Computed values

crystal; space group; system; theory; remark; result
LaCoNiAs2; Cmme; -; r2SCAN+SOC; -; electronic density of states near the Fermi level (within about 0.4 eV) 0.571 states/eV per atom
ZrIrCuAl; F-43m; -; BEEF-vdW; -; electronic density of states near the Fermi level (within about 0.4 eV) 0.623 states/eV per atom
Ta5W5Mo2; C2/m; neutral V_Ta (next to 2 Mo, 6 Ta and 6 W), 36 atoms/cell; r2SCAN-L; -; electronic density of states near the Fermi level (within about 0.4 eV) 0.659 states/eV per atom
LiBa4Ru3O12; Im-3m; neutral V_O (next to 1 Li and 1 Ru), 40 atoms/cell; v2-sregTM; "not the ground state; doubtful: the cells may be in different spin or electronic states, so their differences needn't come from the stated change"; "electronic density of states near the Fermi level (within about 0.4 eV) 0.455 states/eV per atom; spin polarization near EF 43.88 %; total spin moment per cell 8.026 μ_B; maximum site-projected spin moment 0.941 μ_B"
infinite-layer SrCuO2; P4/mmm; Zn substituting for Cu, 1 in 8; r²SCAN; -; electronic density of states near the Fermi level (within about 0.4 eV) 0.149 states/eV per atom
Ta4SbS7; P-3m1; well-separated dopants; rVV10; -; "electronic density of states near the Fermi level (within about 0.4 eV) 0.691 states/eV per atom; defect–defect interaction energy (negative if attractive) 0.085 eV"
Ca2Co3O8; C2/m; -; optB86b-vdW; -; "electronic density of states near the Fermi level (within about 0.4 eV) 0.535 states/eV per atom; spin polarization near EF -60.10 %; maximum site-projected spin moment 0.717 μ_B"
FeAl (iron monoaluminide); Pm-3m; Pt_Fe, Pt doping level: 25%; LDA; doubtful: the result may owe much to the strain of another method's geometry; "electronic density of states near the Fermi level (within about 0.4 eV) 0.979 states/eV per atom; spin polarization near EF -33.23 %; total spin moment per cell 1.105 μ_B; maximum site-projected spin moment 0.404 μ_B"
SrAu2Cu; R-3m; -; r2SCAN+rVV10; -; electronic density of states near the Fermi level (within about 0.4 eV) 0.269 states/eV per atom
Mn3Si; Fm-3m; Ag substituting for Mn (next to 4 Mn and 4 Si), 1 in 24; r²SCAN; doubtful: the cell isn't fully relaxed; "electronic density of states near the Fermi level (within about 0.4 eV) 0.551 states/eV per atom; spin polarization near EF 77.57 %; total spin moment per cell 8 μ_B; maximum site-projected spin moment 3.311 μ_B"
alpha-tin; Fd-3m; -; vdW-DF-cx; -; electronic density of states near the Fermi level (within about 0.4 eV) 0.088 states/eV per atom
Li2ScMnS4; P2/m; neutral V_S (next to 3 Li, 2 Mn and 1 Sc), 32 atoms/cell; HSE06; -; "electronic density of states near the Fermi level (within about 0.4 eV) 0.031 states/eV per atom; spin polarization near EF 99.99 %; total spin moment per cell 18 μ_B; maximum site-projected spin moment 4.513 μ_B"
Sc8P3Te3S; R-3m; neutral V_P, 30 atoms/cell; r²SCAN; -; electronic density of states near the Fermi level (within about 0.4 eV) 0.536 states/eV per atom
WSnS4; P1; -; HSE06; -; electronic density of states near the Fermi level (within about 0.4 eV) 0.267 states/eV per atom
La5Ag4Cu; P4/mmm; -; r²SCAN; -; electronic density of states near the Fermi level (within about 0.4 eV) 0.967 states/eV per atom
TaW4MoN6; P3m1; neutral V_W (site 1 of 4), 48 atoms/cell; GGA-PBEsol; -; electronic density of states near the Fermi level (within about 0.4 eV) 0.572 states/eV per atom
Ba3La6Co2Cu; P-31m; -; HISS; -; electronic density of states near the Fermi level (within about 0.4 eV) 1.048 states/eV per atom
In4Se3S2; C2/m; Sb_Se (5-fold site), Sb doping level: 16.7%; GGA-PBEsol; -; electronic density of states near the Fermi level (within about 0.4 eV) 0.227 states/eV per atom
MnRh2Ga; Fm-3m; Ni_Mn, Ni doping level: 25%; r²SCAN; -; "electronic density of states near the Fermi level (within about 0.4 eV) 0.457 states/eV per atom; spin polarization near EF 33.65 %; total spin moment per cell 15.81 μ_B; maximum site-projected spin moment 3.907 μ_B"
SrIrZnSn; R3m; -; r²SCAN; -; electronic density of states near the Fermi level (within about 0.4 eV) 0.408 states/eV per atom
CaScIn6; P4/mmm; -; mBEEF; -; electronic density of states near the Fermi level (within about 0.4 eV) 0.460 states/eV per atom
W3PN2; P-62c; -; r²SCAN; -; electronic density of states near the Fermi level (within about 0.4 eV) 0.477 states/eV per atom
Sn5C3Ge2; P3m1; -; LAK; -; electronic density of states near the Fermi level (within about 0.4 eV) 0.158 states/eV per atom
BaVO2H; Pmmm; N_O, 1 of 12 replaced; GGA-PBEsol; -; "electronic density of states near the Fermi level (within about 0.4 eV) 0.397 states/eV per atom; spin polarization near EF 49.16 %; total spin moment per cell 10.22 μ_B; maximum site-projected spin moment 1.420 μ_B"
TaAu4; I4/mmm; Ti_Ta, 1 of 5 replaced; HSE06; -; electronic density of states near the Fermi level (within about 0.4 eV) 0.383 states/eV per atom
CaMg4Pd2; P42/mnm; Cd_Mg, 1 of 16 replaced; optB88-vdW; -; electronic density of states near the Fermi level (within about 0.4 eV) 0.412 states/eV per atom
VIr3; Pm-3m; Nb_V, 1 of 8 replaced; HSE06; -; electronic density of states near the Fermi level (within about 0.4 eV) 0.341 states/eV per atom
SrCu2SnSb2; P-3m1; neutral V_Cu, 24 atoms/cell; GGA-PBEsol; -; electronic density of states near the Fermi level (within about 0.4 eV) 0.270 states/eV per atom
Sc5Ge3; P63/mcm; Au substituting for Sc (8-fold site), 1 in 20; r²SCAN; -; electronic density of states near the Fermi level (within about 0.4 eV) 0.564 states/eV per atom
CeSb; Fm-3m; Bi substituting for Sb, 1 in 16; GGA-PBEsol; -; "electronic density of states near the Fermi level (within about 0.4 eV) 4.469 states/eV per atom; spin polarization near EF 66.78 %; total spin moment per cell 12.58 μ_B; maximum site-projected spin moment 0.729 μ_B"
Co4NiAg3; Pmm2; Au_Ni, 1 of 4 replaced; GGA-PBEsol; -; "electronic density of states near the Fermi level (within about 0.4 eV) 1.115 states/eV per atom; spin polarization near EF -71.56 %; total spin moment per cell 29.33 μ_B; maximum site-projected spin moment 1.791 μ_B"
VRh2; Fmmm; -; SOGGA11; -; electronic density of states near the Fermi level (within about 0.4 eV) 1.159 states/eV per atom